At the r2SCAN level, Sc6AgAuIn4 (I4/mmm) shows a ΔH_f of -0.56 eV atom⁻¹.
At the MS-PBEl level, the Ta-Nb-Cu-Al compound TaNbCu3Al3 (No. 99) shows a ΔH_f of -0.06 eV atom⁻¹.